{"compound": "HfTiNb2N4", "space_group": "P2/m", "system": "uniaxial strain ε = -1% along [010]", "method": "DFT-PBEsol", "lattice constant a [Å]": 5.340, "lattice constant b [Å]": 3.055, "lattice constant c [Å]": 5.391, "density [g/cm³]": 9.354, "mean distance to the nearest neighbour [Å]": 2.158, "shortest distance from Nb to its first shell of neighbours [Å]": 2.189}
{"compound": "Cu2Cr2V2O11", "space_group": "C2/m", "method": "PBE+U", "lattice constant a [Å]": 15.67, "lattice constant b [Å]": 3.675, "lattice constant c [Å]": 8.491, "β of the conventional cell [°]": 122.4}
{"compound": "CaLaV3O7", "space_group": "P21", "method": "PBE+U", "lattice constant a [Å]": 5.569, "lattice constant b [Å]": 8.211, "lattice constant c [Å]": 7.673, "β of the conventional cell [°]": 90.00}
{"compound": "Ti3RuNi2As3", "space_group": "Amm2", "method": "DFT-PBE", "lattice constant a [Å]": 3.719, "lattice constant b [Å]": 11.02, "lattice constant c [Å]": 6.305}